Simulation summary

compound & space group & system & theory & remark & total energy per atom referenced to zero strain [meV/atom] \\
\hline
SnCu$_{6}$Ge & Pmm2 & [001] axis strained by +3%, remaining dimensions unchanged & GGA-PBE & doubtful & 4.986 \\